Calculated properties

We ran RPBE//r2SCAN+rVV10 on the etch reaction MnCl2(s) + THF(g) → MnCl2(THF)(g) of bulk MnCl2 crystal [R-3m] (remark: only r2SCAN+rVV10 has a lab check's verdict) and found that its overall reaction energy per atom removed is 0.27 eV.

We ran ωB97M-V//r2SCAN+rVV10 on the reaction Zr* + 4 F* + 4 CH4(g) → Zr vacancy + Zr(CH3)4(g) + 4 HF(g) at a top Zr atom (originally bonded to 6 F; already out on the surface, 6.4 Å from its lattice site) on F-covered monoclinic ZrO2(-111), 18.0 F atoms/nm² (in a rebuilt form of the surface, 1.33 nm² cell) (remark: r2SCAN+rVV10 missed its lab check on which materials etch; the surface has many rebuilt forms, and lower ones may exist; the surface is metastable, as it has a lower form) and found that its overall reaction energy per atom removed is 12.37 eV.

When the reaction Hf* + 4 F* + 4 HBr(g) → Hf vacancy + HfBr4(g) + 4 HF(g) at a top Hf atom (originally bonded to 6 F) on HfOF2 in the amorphous phase (1.39 nm² cell) is calculated with HSE06-D3(BJ)//r2SCAN+rVV10 (remark: r2SCAN+rVV10 missed its lab check on which materials etch; one site of one small amorphous model), the overall reaction energy per atom removed is 2.95 eV.

We ran r2SCAN+rVV10 on the reaction Co* + 2 F* + Sn(acac)2(g) → Co vacancy + CoF(acac)(g) + SnF(acac)(g) at a top Co atom (originally bonded to 5 F) on (110)-oriented CoF2 surface (1.25 nm² cell) (remark: this method missed its lab check on which materials etch) and found that its overall reaction energy per atom removed is 3.38 eV.

When the etch reaction PbF2(s) + 2 HCOOH(g) → Pb(HCOO)2(g) + 2 HF(g) of bulk PbF2 crystal [Fm-3m] is calculated with rev-vdW-DF2//r2SCAN+rVV10 (remark: only r2SCAN+rVV10 has a lab check's verdict), the overall reaction energy per atom removed is 1.92 eV.

We ran rev-vdW-DF2//r2SCAN+rVV10 on the reaction Ca* + 2 F* + 2 pyridine(g) → Ca vacancy + CaF2(py)2(g) (py = pyridine) at a top Ca atom (originally bonded to 7 F) on (111)-oriented CaF2 surface (1.52 nm² cell) (remark: not checked against measurements) and found that its overall reaction energy per atom removed is 4.00 eV.

We ran RPBE//r2SCAN+rVV10 on the reaction Sc* + 3 F* + 3 SiBr4(g) → Sc vacancy + ScBr3(g) + 3 SiFBr3(g) at a top Sc atom (originally bonded to 6 F) on ScF3(100) at its sixfold site (1.62 nm² cell) (remark: r2SCAN+rVV10 missed its lab check on which materials etch; includes a rearrangement of the surface; the vacancy's form may be peculiar to r2SCAN+rVV10) and found that its overall reaction energy per atom removed is 3.27 eV.

We ran RPBE//r2SCAN+rVV10 on the reaction Zr* + 4 F* + 4 SiI4(g) → Zr vacancy + ZrI4(g) + 4 SiFI3(g) at a top Zr atom (originally bonded to 6 F) on ZrF4 in the amorphous phase (1.39 nm² cell) (remark: r2SCAN+rVV10 missed its lab check on which materials etch; one site of one small amorphous model) and found that its overall reaction energy per atom removed is 0.80 eV.

When the etch reaction BaF2(s) + 2 HI(g) → BaI2(g) + 2 HF(g) of bulk BaF2 crystal [Fm-3m] is calculated with HSE06-D3(BJ)//r2SCAN+rVV10 (remark: only r2SCAN+rVV10 has a lab check's verdict), the overall reaction energy per atom removed is 3.11 eV.

When the reaction Li* + F* + N2H4(g) → Li vacancy + LiF(N2H4)(g) at a top Li atom (originally bonded to 5 F) on (100)-oriented LiF surface (1.18 nm² cell) is calculated with rev-vdW-DF2//r2SCAN+rVV10 (remark: not checked against measurements), the overall reaction energy per atom removed is 2.80 eV.

When the reaction Hf* + 4 F* + 4 Zn(C2H5)2(g) → Hf vacancy + Hf(C2H5)4(g) + 4 ZnF(C2H5)(g) at a top Hf atom (originally bonded to 6 F) on amorphous HfF4 (1.39 nm² cell) is calculated with RPBE//r2SCAN+rVV10 (remark: r2SCAN+rVV10 missed its lab check on which materials etch; one site of one small amorphous model), the overall reaction energy per atom removed is 5.72 eV.

We ran RPBE//r2SCAN+rVV10 on the etch reaction SnF4(s) + 2 Hdmae(g) → SnF2(dmae)2(g) + 2 HF(g) (dmae = 2-dimethylaminoethoxide) of bulk SnF4 [I4/mmm] (remark: only r2SCAN+rVV10 has a lab check's verdict) and found that its overall reaction energy per atom removed is 0.09 eV.

We ran r2SCAN+rVV10 on the etch reaction AgCl(s) + CH3OH(g) → Ag(OCH3)(g) + HCl(g) of bulk AgCl crystal [Fm-3m] and found that its overall reaction energy per atom removed is 4.04 eV.

When the reaction La* + 3 Cl* + 3 HI(g) → La vacancy + LaI3(g) + 3 HCl(g) at a top La atom (originally bonded to 8 Cl) on (10-10)-oriented LaCl3 surface (1.96 nm² cell) is calculated with rev-vdW-DF2//r2SCAN+rVV10 (remark: r2SCAN+rVV10 missed its lab check on which materials etch), the overall reaction energy per atom removed is 4.70 eV.

When the etch reaction CrF3(s) + 3 CH4(g) → Cr(CH3)3(g) + 3 HF(g) of bulk CrF3 crystal [R-3c] is calculated with ωB97M-V//r2SCAN+rVV10 (remark: only r2SCAN+rVV10 has a lab check's verdict), the overall reaction energy per atom removed is 8.68 eV.

We ran RPBE//r2SCAN+rVV10 on the etch reaction SrF2(s) + 2 Hacnac(g) → Sr(acnac)2(g) + 2 HF(g) (acnac = 4-iminopent-2-en-2-olate) of bulk SrF2 [Fm-3m] (remark: only r2SCAN+rVV10 has a lab check's verdict) and found that its overall reaction energy per atom removed is 3.48 eV.